Computed values

[r²SCAN+SOC] Sr4PtAg (P4/mmm), Hg substituting for Ag, 1 in 4: density of electronic states g(E) within roughly 0.4 eV on either side of the Fermi level = 0.702 states/eV per atom
[r²SCAN] L12 TaRh₃, tin substitutional on rhodium (SnRh), 1 of 24 replaced: density of electronic states g(E) within roughly 0.4 eV on either side of the Fermi level = 0.526 states/eV per atom
[HSEsol] Si₅C (P4̄m2, #115): density of electronic states g(E) within roughly 0.4 eV on either side of the Fermi level = 0.019 states/eV per atom
[r²SCAN] Co3AuSb12 (R-3), neutral Sb vacancy (next to 1 Au, 1 Co and 2 Sb), 32-atom cell: density of electronic states g(E) within roughly 0.4 eV on either side of the Fermi level = 0.351 states/eV per atom
[HSE06] Ta₄Nb₄AsP₇ (Cm, #8), neutral tantalum antisite on the niobium site (TaNb) (site 3 of 4), 32-atom simulation cell: density of electronic states g(E) within roughly 0.4 eV on either side of the Fermi level = 0.128 states/eV per atom
[r²SCAN] Pb₃GeTe₁₂ (I4/mmm, #139): density of electronic states g(E) within roughly 0.4 eV on either side of the Fermi level = 0.407 states/eV per atom
[r²SCAN] NbAuAl (P6₃/mmc, #194), neutral gold monovacancy (VAu), 36-atom simulation cell: density of electronic states g(E) within roughly 0.4 eV on either side of the Fermi level = 0.673 states/eV per atom
[r²SCAN+rVV10] La6Al2NO (Fm-3m): density of electronic states g(E) within roughly 0.4 eV on either side of the Fermi level = 0.523 states/eV per atom
[HSE06+D3(BJ)] Sb₃Se₂ (R3̄m, #166): density of electronic states g(E) within roughly 0.4 eV on either side of the Fermi level = 0.425 states/eV per atom
[r²SCAN] V₉Te₈ (P1, #1) (remark: doubtful: the cells may differ in a second way, such as a distortion that only some of them made, so their differences needn't come from the stated change): density of electronic states g(E) within roughly 0.4 eV on either side of the Fermi level = 0.646 states/eV per atom
[HISS] Ti₂Nb₃Ge₃ (P6₃/mcm, #193): density of electronic states g(E) within roughly 0.4 eV on either side of the Fermi level = 0.620 states/eV per atom
[LDA] SnGe₂Si₅ (P3m1, #156), phosphorus substitutional on silicon (PSi) (site 4 of 10), 1 of 30 replaced: density of electronic states g(E) within roughly 0.4 eV on either side of the Fermi level = 0.153 states/eV per atom
[LDA] In₃AlN₃As (Pm, #6), carbon substitutional on arsenic (CAs), 1 of 4 replaced (remark: doubtful: the cells may differ in a second way, such as a distortion that only some of them made, so their differences needn't come from the stated change): density of electronic states g(E) within roughly 0.4 eV on either side of the Fermi level = 0.074 states/eV per atom
[HISS] TiMoNi₂Al₄ (Pmm2, #25), niobium substitutional on molybdenum (NbMo), 1 of 4 replaced: density of electronic states g(E) within roughly 0.4 eV on either side of the Fermi level = 0.370 states/eV per atom
[N12] NbPd₃Zn₂ (P4/mmm, #123): density of electronic states g(E) within roughly 0.4 eV on either side of the Fermi level = 0.428 states/eV per atom
[r²SCAN+SOC] Sr2TiTaO6 (Fm-3m), neutral Ti vacancy, 40-atom cell: density of electronic states g(E) within roughly 0.4 eV on either side of the Fermi level = 0.000 states/eV per atom